Simulation summary

PBEsol gives grain boundary diffusion of Nb along the Σ5 (210)[001] symmetric tilt grain boundary in fcc Ir (remark: the same calculation in r2SCAN missed its lab check) an energy change on segregation from the lowest-energy site in bulk Ir (negative if energetically favourable) of -0.27 eV.